Bi₄SnSe₄ (C2/m, No. 12) by DFT-r2SCAN → first-shell ⟨d⟩ at the Se site 3.028 angstrom
Cu₂WSe₅ (C2/m, No. 12) by DFT-r2SCAN → first-shell ⟨d⟩ at the Se site 2.426 angstrom
ZrNbSn₂Se₈ (Pm, No. 6) by r²SCAN+D3(BJ) → first-shell ⟨d⟩ at the Se site 2.686 angstrom
Lu₂Si₂Se₇ (C2/m, No. 12) by DFT-HSE06 → first-shell ⟨d⟩ at the Se site 2.261 angstrom
C8H7NSe2 (P21) by HSE06+D3 → first-shell ⟨d⟩ at the Se site 1.782 angstrom
MgAs₄Se₈ (C2/m, No. 12) by r²SCAN+D3(BJ) → first-shell ⟨d⟩ at the Se site 2.575 angstrom
CuAgSe₃ (C2, No. 5) by DFT-r2SCAN → first-shell ⟨d⟩ at the Se site 2.514 angstrom
Cr₅NiSe₈ (P2/m, No. 10) by DFT-r2SCAN → first-shell ⟨d⟩ at the Se site 2.567 angstrom
Sr₂CaIrSe₆ (P2₁/c, No. 14) by DFT-r2SCAN → first-shell ⟨d⟩ at the Se site 2.535 angstrom
Pb₂HgSe₂Cl₂ (C2/m, No. 12) by DFT-r2SCAN → first-shell ⟨d⟩ at the Se site 2.476 angstrom
SrCaSe4 (C2/m) by DFT-r2SCAN → first-shell ⟨d⟩ at the Se site 2.649 angstrom